DFT results

LiCaF3 (Pnma) by r2SCAN => magnetic moment 0.00 μB/atom
Zn$_2$CuCsSe$_3$ (#40) by HSE06 => magnetic moment 0.00 μB/atom
ReV$_6$Si (#200) by r2SCAN => magnetic moment 0.00 μB/atom
Hf2Nb2S5 (P3m1) by r2SCAN+rVV10 => magnetic moment 0.00 μB/atom
MnSe$_2$ (manganese diselenide) (#58) by r2SCAN => magnetic moment 0.00 μB/atom [measured: MnSe2 (P-3m1): saturation moment per atom = 1.3 μB (monolayer, film, approximate, MBE-grown on GaSe-seeded GaAs)]
VCrO$_3$ (#161) by r2SCAN+rVV10 (remark: the magnetic order is undecided) => magnetic moment 0.20 μB/atom
RhPtAg2Zn4 (P4/mmm) by r2SCAN+rVV10 => magnetic moment 0.00 μB/atom
LiScBr4 (P2/m) by r2SCAN+rVV10 => magnetic moment 0.00 μB/atom
SnIn$_5$Np$_2$ (#55) by r2SCAN => magnetic moment 0.00 μB/atom
Ta$_2$CeO$_6$ (#51) by PBE => magnetic moment 0.00 μB/atom
Cr$_2$CuF$_8$ (#14) by r2SCAN+U => magnetic moment 0.00 μB/atom
NH$_4$SbCl$_6$ (#15) by r2SCAN+D4 => magnetic moment 0.00 μB/atom
Cr$_2$AlNa$_3$O$_6$ (#8) by PBE => magnetic moment 0.00 μB/atom
Lu2I3Cl3 (R32) by r2SCAN+rVV10 => magnetic moment 0.00 μB/atom
C$_3$H$_3$O$_2$Br (#36) by r2SCAN+D4 => magnetic moment 0.00 μB/atom
CuBaLi$_3$Se$_3$ (#67) by r2SCAN+rVV10 => magnetic moment 0.00 μB/atom
Co$_2$ZrGe$_2$ (#139) by PBE => magnetic moment 0.00 μB/atom
Fe$_4$CaNaP$_4$ (#65) by r2SCAN+rVV10 => magnetic moment 0.00 μB/atom
PtBa$_2$Cl$_2$ (#164) by PBE => magnetic moment 0.00 μB/atom
La$_2$O$_2$(CO$_3$) (lanthanum dioxide carbonate) (#44) by r2SCAN => magnetic moment 0.00 μB/atom
SnCu$_2$Te$_3$ (#44) by r2SCAN+rVV10 => magnetic moment 0.00 μB/atom
In$_4$Ba$_5$Te$_4$S$_7$ (#44) by r2SCAN => magnetic moment 0.00 μB/atom
Cu$_3$Pt$_2$Na (#191) by r2SCAN => magnetic moment 0.00 μB/atom
Zr$_6$CrI$_{12}$ (#148) by r2SCAN+rVV10 => magnetic moment 0.00 μB/atom